Computed values

formula	case	functional	remark	shortest N–C bond [Å]	largest bond length d(N–C) [Å]	N–In bond length [Å]	length of the hydrogen bond accepted from oxygen, measured between H and the acceptor [Å]	height relative to the topmost heavy atom of the surface before adsorption [Å]
(101) surface of α-cristobalite SiO2 with a single-silanol density of 4.9 nm⁻²	N atom (in C6H20InN3; bonded to 2 C and In; accepting an H bond from O) of reacted In(NMe2)3 (turned into C6H20InN3 (with H2 from the slab, on O)), θ = 0.61 nm⁻²	r2SCAN+rVV10	other products may be lower	1.46	1.47	2.15	1.57	1.6